r²SCAN predicts that the oxygen vacancy complexed with nitrogen in the vicinity of the interface of amorphous Al<sub>2</sub>O<sub>3</sub> with bixbyite-type In<sub>2</sub>O<sub>3</sub>(001) (7.3 Å from interface 1, on the bixbyite In<sub>2</sub>O<sub>3</sub> side) (remark: one site in one model; the defect moves or rebonds away from this site; an unsure charge correction; the same calculation in HSE06 missed its lab check) has an ε(+4/+2) above E<sub>V</sub> of bixbyite In<sub>2</sub>O<sub>3</sub> of 0.55 eV.